DFT results

With ωB97X-D3(BJ), we obtain for gaseous Si2Cl6⁻ (doublet, anion of: hexachlorodisilane (HCDS)) a lowest Hirshfeld spin population among terminal Cl ligands on the Si center of 0.03 and a max. Hirshfeld spin on one terminal Cl atom at the central Si of 0.12.